Calculated properties

According to r²SCAN, manganese on the tantalum site in trigonal tantalum disilicide in P3212 (1 of 9 replaced) has an electronic density of states near the Fermi level (within about 0.4 eV) of 0.286 states/eV per atom. At the HSE03 level, rhombohedral Nb3TiCN3 in R3m shows an electronic density of states near the Fermi level (within about 0.2 eV) of 0.294 states/eV per atom.